DFT results

| Crystal | Symmetry | Method | Result |
|---|---|---|---|
| monoclinic SrCaAg | C2/m, no. 12 | r²SCAN | ħω_p (intraband, unscreened) 4.11 eV; minimum Drude plasma frequency over polarization directions 3.97 eV; lowest plasmon energy 7.60 eV; plasmonic quality factor −ε1/ε2 at 633 nm 1.8; solar-weighted absorptance of an optically thick sample 31 %; visible light transmittance of a 10 nm film 61 % |
| Cs3BaMg2H9 | P-3m1 | r²SCAN | formation enthalpy -0.3 eV atom⁻¹ |
| orthorhombic Na2Hg(HF2)F4 | Pnnm, no. 58 | r²SCAN | m*_DOS (electrons) 9.4 m0; effective conduction band density of states (300 K) 7.3e+20 cm^-3; separation between the lowest conduction band and the next one of the same spin 0.00 eV; E_CBM(opposite spin) − E_CBM 3.24 eV; mh 19 m0; m*_DOS,h 8.8 m0 |
| tetragonal cobalt(II) phosphide | P-4m2, no. 115 | r²SCAN | net magnetization 0.045 T; spin polarization P at the Fermi energy -10 % |
| monoclinic C14H18O4 | P21, no. 4 | r2SCAN+rVV10 | mean net atomic charge of C from Bader analysis 0.28 e; mean net atomic charge of H from Bader analysis 0.05 e; mean net atomic charge of O from Bader analysis -1.18 e |
| trigonal Rb3PaU2O9 | P-3m1, no. 164 | r²SCAN | number of 6d electrons per uranium atom in filled states 1.6; barycentre of the filled part of the U 6d band referenced to the valence band edge Ev -4.34 eV; number of 5f electrons per uranium atom in filled states 2.6; barycentre of the filled part of the U 5f band referenced to the valence band edge Ev -1.97 eV; number of 2p electrons per oxygen atom in filled states 4.7; barycentre of the filled part of the O 2p band referenced to the valence band edge Ev -3.37 eV |
| monoclinic La4B2CI5 | C2/m, no. 12 | r2SCAN+rVV10 | distance between nearest carbon atoms 1.39 Å; distance between nearest boron atoms 1.58 Å; NN La–C separation 2.31 Å; NN La–B separation 2.66 Å; NN La–I separation 3.23 Å |
| orthorhombic V6Cr5Mn | Immm, no. 71 | r²SCAN | vanadium 3d density of states at the Fermi energy per eV per vanadium atom 0.86; chromium 3d density of states at the Fermi energy per eV per chromium atom 0.55; manganese 3d density of states at the Fermi energy per eV per manganese atom 0.43 |
| monoclinic YSiS3 | P21/c, no. 14 | r²SCAN | single-crystal elastic constant C46 3.0 GPa |
| cubic Ca2ZnGa | Fm-3m, no. 225 | r²SCAN | calculated VBM–CBM gap 0.0 eV |
| Sr3Pt4Ga4 | I-43m | r²SCAN | real part ε1 of the complex permittivity for 633 nm light -3.0; ε″(633 nm) 10 |
| monoclinic europium(II) iodide | - | r2SCAN+rVV10 shifted to the HSE06 gap | E_onset (direct absorption, α = 1/μm) 3.56 eV; calculated blueshift of the absorption onset from the bandgap 0.09 eV; E_onset (direct absorption, α = 10/μm) 3.76 eV; direct optical absorption coefficient α at λ = 589 nm 0.00 per μm; ideal solar cell efficiency η (thickness L = 0.5 μm, direct absorption) 1.0 % |
| CeY3S6 | P21/m | r²SCAN | calculated Eg (direct) 0.57 eV |
| monoclinic lead titanate | P2/c, no. 13 | r²SCAN | energy separation ΔE to the next valence band 0.88 eV |
| orthorhombic Y6Co2Sn | Immm, no. 71 | r²SCAN | distance between nearest cobalt atoms 2.17 Å; NN Y–Co separation 2.81 Å; NN Y–Sn separation 3.08 Å |
| Tl2PbUBr8 | P-1 | r2SCAN+U shifted to the HSE06 gap | static index of refraction (electronic only) 1.95; electronic contribution to the dielectric constant 3.80; refractive index at 589 nm 2.02; optical birefringence (λ → ∞) 0.121; birefringence (λ = 589 nm) 0.146; E_onset (direct absorption, α = 1/μm) 3.04 eV |
| monoclinic Y4Al2P | C2/m, no. 12 | r²SCAN | single-crystal elastic constant C44 53.0 GPa; single-crystal elastic constant C55 43.8 GPa; single-crystal elastic constant C66 62.3 GPa; single-crystal elastic constant C15 -0.6 GPa; single-crystal elastic constant C25 0.2 GPa; single-crystal elastic constant C35 4.9 GPa |
| ThMn12-type ZrFe12 | - | r²SCAN | zirconium site moment -0.77 μ_B |
| monoclinic CaSb2H2F14 | P21/c, no. 14 | r2SCAN + spin-orbit coupling | valence-band spin splitting Δv 0.00 meV; k-linear spin-splitting coefficient of the valence band 0.00 eV Å; conduction-band spin splitting Δc 0.00 meV; linear spin-splitting coefficient of the conduction band 0.00 eV Å |
| monoclinic CaFeO2Cl | C2/m, no. 12 | r2SCAN+U | effective mass of electrons 40.00 m0 |
| monoclinic Sc3Ag4Al2 | C2/m, no. 12 | r²SCAN | B0 87 GPa |
| monoclinic nickel germanide | C2/m, no. 12 | r²SCAN | real part ε1 of the complex permittivity for 633 nm light -1.5; ε″(633 nm) 19 |
| Cd2Si(P2O7)2 | C2/c | r²SCAN | r2SCAN Eg w/o SOC 4.98 eV |
| orthorhombic La3PtGa10 | Pmmm, no. 47 | r²SCAN | mean net atomic charge of La from Bader analysis 1.45 e; mean net atomic charge of Pt from Bader analysis -1.42 e; mean net atomic charge of Ga from Bader analysis -0.29 e |